First-principles data

formula & symmetry & method & total magnetic moment per atom [Bohr magnetons per atom] \\
\hline
Ga$_2$MgGe$_2$O$_8$ & P$\bar{3}$, no. 147 & r2SCAN & 0.00 \\